Simulation summary

Compound  Space group  System  Method  Remark  Result
Sc2LuS4  C2/m, no. 12  -  PBEsol  -  calculated VBM–CBM gap 0.00 eV
ordered NaMgP0.5Sb0.5  P4mm, no. 99  -  MGGAC  -  CBM effective mass 0.39 m₀
AlAu2Zr  Fm-3m, no. 225  -  N12  -  formation energy -0.50 eV atom⁻¹
Sr2SeF2  I4/mmm, no. 139  -  PBEsol  -  elastic constant C13 30.28 GPa; elastic constant C33 102.0 GPa; elastic constant C44 15.40 GPa; Poisson's ratio (Hill) 0.304; vL (polycrystal) 4.278 km s⁻¹; transverse sound velocity vt of the polycrystalline aggregate 2.270 km s⁻¹
Ni5Co  Cmmm, no. 65  -  r2SCAN  -  theoretical density 9.240 g/cc; average nearest-neighbor distance 2.451 Å; unit-cell edge length a 3.489 Å; b lattice parameter 10.45 Å; unit-cell edge length c 3.475 Å; mean distance between the nickel site and the 12 closest atoms 2.463 Å
geikielite (TiMgO3)  -  +1% biaxial strain in the (11-20) plane  PET-OMat-S+D3(BJ) (machine-learned potential)  -  elastic strain energy 1.865 meV per atom; average in-plane normal stress (+ tensile, − compressive) 2.859 GPa
AlGa2PTe3  Cm, no. 8  -  PBEsol  -  V/N 27.1 Å³/atom
ZnAgAu2  P4/mmm, no. 123  -  r2SCAN  -  unit-cell edge length a 3.023 Å; unit-cell edge length c 7.230 Å; theoretical density 14.26 g/cc; average nearest-neighbor distance 2.748 Å
Hf2TeSe  Imma  -  HSE06+D3(BJ)  doubtful: it relaxed to a cell whose proportions differ from the given one's by over 8%  density of states N(E) averaged over approximately EF ± 0.4 eV 0.355 states/eV per atom; formation energy referenced to the P4/nmm phases of HfTe and HfSe 40.02 meV per atom
Al4Re3MnY2C2  Fmmm, no. 69  -  vdW-DF-cx  -  density of states N(E) averaged over approximately EF ± 0.4 eV 0.554 states/eV per atom; spin polarization near the Fermi level -2.73 %; largest local spin magnetic moment μ_spin 1.595 Bohr magnetons
ordered AuBr0.5I0.5  P-42_1m, no. 113  +1% uniaxial strain along [110]  GW (G0W0@HSE06)  -  calculated smallest direct gap 2.843 eV
MnB2  P6_3/mmc, no. 194  on the lattice of WB2  SevenNet-l3i5 (machine-learned potential)  without LO-TO splitting  ω_max(Γ) 772 cm⁻¹